Crystal  Symmetry  Case  Theory  Result
MnZnSn₂O₆  No. 146  -  PBEsol  net spin moment 0.50 μB per atom
CsRbSn₂O₃  No. 166  at 1.5 GPa  r2SCAN  volumetric strain -5.570 %
tetragonal scheelite BiVO4  I41/a  -  r2SCAN  ΔH_f -2.12 eV per atom
Ge₃Si₂C  No. 119  biaxially strained by +1% in the (001) plane  GFN1-xTB (tight binding)  density of states within about 0.2 eV of the Fermi energy 0.050 states/eV per atom; strain-induced change in total energy 1.688 meV/atom; mean in-plane stress (negative in compression) 1.374 GPa
Ca₃N₂  No. 164  -  SOGGA  min. optical phonon freq. at Γ (imag. as negative) 123.9 1/cm
Al₂Tl₂TeSe₃  No. 156  -  optPBE-vdW  density of states within about 0.2 eV of the Fermi energy 0.090 states/eV per atom
Ti3Ir2Ga3  P-62m  on the lattice of Ti3Co2Ga3  HSE06  theoretical energy gap 0.00 eV
Sc₂Co₂MnCuGe₄  No. 21  -  MACE-MPA-0 (machine-learned potential)  Voigt–Reuss–Hill shear modulus 48.83 GPa; VRH-averaged elastic modulus E 128.1 GPa; Voigt-Reuss-Hill Poisson ratio ν_VRH 0.312; longitudinal acoustic velocity (polycrystalline average) 5.173 km s⁻¹; polycrystalline transverse sound velocity 2.705 km s⁻¹; Debye temperature (elastic) 362.6 K